O vacancy with added N near the interface of monoclinic HfO2(001) on amorphous SiO2, at a depth of 0.8 Å in monoclinic HfO2 from interface 2
functional: HSE06
remark: one site in one model; includes a wider rearrangement of the stack; this method missed its lab check
transition level above valence band of monoclinic HfO2 (+3/+2): 1.78 eV
transition level above valence band of monoclinic HfO2 (+2/+1): 2.38 eV